[PBE0@PBE] SnBi2Sb2Te7 (P3m1, No. 156), +2.4% (0001) biaxial strain (remark: doubtful: the step to a band edge, which was taken from another method's bands, may not hold here): calculated energy band gap = 0.64 eV